Computed values

CH3CHO adsorbed on CoSi2(110) exposing both Co and Si atoms
functional: r²SCAN+rVV10//rev-vdW-DF2
remark: the same calculation in rev-vdW-DF2 missed its lab check on binding energies
harmonic free energy of adsorption at 10 Pa and 200 °C: -0.56 eV
harmonic free energy of adsorption at 10 Pa and 300 °C: -0.28 eV
harmonic free energy of adsorption at 10 Pa and 400 °C: -0.01 eV

SiH3CH3 on Ru/Si-terminated RuSi(110) (CsCl prototype)
functional: rev-vdW-DF2
remark: this method missed its lab check on binding energies
harmonic free energy of adsorption at 10 Pa and 200 °C: -0.46 eV
harmonic free energy of adsorption at 10 Pa and 300 °C: -0.21 eV
harmonic free energy of adsorption at 10 Pa and 400 °C: 0.03 eV

HN(CH3)2 on the Si-terminated (10-12) surface of NbSi2
functional: RPBE//rev-vdW-DF2
remark: the same calculation in rev-vdW-DF2 missed its lab check on binding energies
harmonic free energy of adsorption at 10 Pa and 200 °C: 0.82 eV
harmonic free energy of adsorption at 10 Pa and 300 °C: 1.06 eV
harmonic free energy of adsorption at 10 Pa and 400 °C: 1.31 eV

CH2NH adsorbed on Si-terminated hexagonal MoSi2(10-11)
functional: r²SCAN+rVV10//rev-vdW-DF2
remark: the same calculation in rev-vdW-DF2 missed its lab check on binding energies
harmonic free energy of adsorption at 10 Pa and 200 °C: -0.98 eV
harmonic free energy of adsorption at 10 Pa and 300 °C: -0.70 eV
harmonic free energy of adsorption at 10 Pa and 400 °C: -0.42 eV

ScI3 adsorbed on Al3Sc(111) exposing both Al and Sc atoms
functional: r²SCAN+rVV10//rev-vdW-DF2
remark: the same calculation in rev-vdW-DF2 missed its lab check on binding energies
harmonic free energy of adsorption at 10 Pa and 200 °C: -2.30 eV
harmonic free energy of adsorption at 10 Pa and 300 °C: -2.02 eV
harmonic free energy of adsorption at 10 Pa and 400 °C: -1.75 eV

adsorbed Ir(CH2CHCH2)(CO)3 on the Si-terminated (011) facet of IrSi (axes chosen so that b < a < c)
functional: RPBE//rev-vdW-DF2
remark: the same calculation in rev-vdW-DF2 missed its lab check on binding energies
harmonic free energy of adsorption at 10 Pa and 200 °C: 0.63 eV
harmonic free energy of adsorption at 10 Pa and 300 °C: 0.96 eV
harmonic free energy of adsorption at 10 Pa and 400 °C: 1.30 eV

C(CH2CH3)CH2CH2CH2CH2CH ring adsorbed on Ru(0001)
functional: r²SCAN+rVV10//rev-vdW-DF2
remark: the same calculation in rev-vdW-DF2 missed its lab check on binding energies
harmonic free energy of adsorption at 10 Pa and 200 °C: -0.64 eV
harmonic free energy of adsorption at 10 Pa and 300 °C: -0.35 eV
harmonic free energy of adsorption at 10 Pa and 400 °C: -0.07 eV

cyclo[C(CHCH3)CHCHCHCH] on the Ni termination of δ-Ni2Si(100) (cell axes b < a < c)
functional: optB88-vdW//rev-vdW-DF2
remark: the same calculation in rev-vdW-DF2 missed its lab check on binding energies
harmonic free energy of adsorption at 10 Pa and 200 °C: -1.16 eV
harmonic free energy of adsorption at 10 Pa and 300 °C: -0.86 eV
harmonic free energy of adsorption at 10 Pa and 400 °C: -0.57 eV